Within r2SCAN+rVV10, K2MgCaI6 (Pm) is found to have a theoretical minimum direct band gap of 3.454 eV.
Nb2Ta (Cmcm) was studied in PET-MAD-S 1.6 (machine-learned potential) (remark: without LO-TO splitting), where its highest optical phonon frequency at Γ equals 177 1/cm.
Within r2SCAN+SOC, SnLa2BaO6 (R3) (+1.5% uniaxial strain along [0001]) is found to have a theoretical VBM–CBM gap of 3.8 eV.
Within SG4, Sr2STe (P4/mmm) is found to have a volume of 32 A^3/atom.
Within DFT-LDA, InGaMo2O8 (P-3m1) (remark: doubtful: it includes the strain energy of another functional's geometry) is found to have a ΔEf of -2.1 eV/atom.
Within r²SCAN, Ti4Si3C (Pm-3m) is found to have a ΔEf of -0.3 eV/atom.
CuRu4Ta3 (Pmmm) (+3% uniaxial strain along [001]) was studied in r2SCAN+SOC, where its volume equals 15 A^3/atom.
Within r²SCAN, NiRuSrSi2 (I-4m2) is found to have a volume of 17 A^3/atom.
Ga2Sc (Cmcm) was studied in PET-OMAD-S (machine-learned potential), where its ΔEf equals -0.5 eV/atom.
SnCrMn2 (F-43m) was studied in HSE, where its frequency of the lowest Γ-point optical mode (negative values denote imaginary frequencies) equals 134.6 1/cm.
Within HSE, BaRhSnGe2 (I4mm) is found to have a frequency of the lowest Γ-point optical mode (negative values denote imaginary frequencies) of 84.26 1/cm.
Sn2Pd2Ba (C2/m) (+2.4% uniaxial strain along [100], other dimensions held) was studied in GGA-PBEsol, where its frequency of the lowest Γ-point optical mode (negative values denote imaginary frequencies) equals 53.70 1/cm.
Within MS-PBEl, IrHf3Zr2 (R-3m) is found to have a theoretical VBM–CBM gap of 0.0 eV.
Sr2Sb2O2S3 (C2/m) was studied in GGA-PBEsol, where its electron effective mass equals 0.36 m₀.
In2TlCsI4 (P2/m) (-1% uniaxial strain along [010]) was studied in SCAN0, where its theoretical minimum direct band gap equals 3.589 eV.
Within MACE-MPA-0+D3(BJ) (machine-learned potential), In2Si2O7 (P21/c) is found to have a ΔEf of -2.5 eV/atom.
Within GGA-PBEsol, Ga5P3As2 (Imm2) is found to have a longitudinal sound velocity vl (polycrystalline) of 5.557 km s⁻¹, a polycrystalline transverse sound velocity of 3.247 km s⁻¹ and a Debye temperature from elastic wave velocities of 388.1 K.
Within LDA (VWN), BaTiAs2 (P63/mmc) (+1.2% biaxial strain in the (0001) plane) is found to have a near-Fermi-level density of states (DOS, window half-width ≈ 0.2 eV) of 0.323 states/eV per atom.
B2 AlPt (Pm-3m) was studied in DFT-LDA, where its volume equals 14 A^3/atom.
AlGa2PAs2 (P3m1) (+0.75% biaxial strain in the (0001) plane) was studied in mBJ, where its theoretical minimum direct band gap equals 1.936 eV.
Within GGA-PBEsol, zinc blende CdSe (-1% biaxial strain in the (110) plane) is found to have a ΔE vs. the undeformed cell of 1.343 meV per atom and a direction-averaged in-plane stress σip (positive for tension) of -0.763 GPa.
TaSi (P-6m2) was studied in r2SCAN+D3(BJ)-ATM, where its resistivity–mean free path product in the basal plane equals 10.42 10⁻¹⁶ Ω m² and its c-axis resistivity scaling figure of merit (ρ0λ) equals 12.93 10⁻¹⁶ Ω m².
Pb3Ge2SeTe4 (R3m) (on the lattice of Pb3Sn2SeTe4) was studied in HSE, where its theoretical VBM–CBM gap equals 1.1 eV.
Within GGA-PBEsol, ThLi2Rb2O4 (C2/m) (+0.75% biaxial strain in the (010) plane) (remark: without LO-TO splitting) is found to have a highest optical phonon frequency at Γ of 559 1/cm.